- trigonal Pb2CdSeTe2 (P3m1), (11-20) slab, film thickness 10.9 Å: WC electron affinity χ 3.86 eV
- orthorhombic Sc2Pd2Ga (Immm): PET-MAD-S 1.6 (machine-learned potential) ΔH_f -0.87 eV/atom
- orthorhombic ordered SnS0.5Se1.5 (Pmn21), 2D form, 2-layer-thick film: DFT-LDA (remark: doubtful) electron affinity χ 5.30 eV
- Ni3In (Pm-3m), Al substituting for In, 1 in 8: GGA-PBEsol density of states within about 0.4 eV of the Fermi energy 1.111 states/eV per atom, spin polarization P close to the Fermi level -27.57 %, total spin moment per cell 5.675 Bohr magnetons, largest on-site spin moment 0.279 Bohr magnetons